Computed values

The Si–V antisite pair in orthorhombic V2SiO4 (Pnma) (charge: 0) was studied in r2SCAN+U, where its site-exchange energy for two neighboring atoms equals 4.79 eV.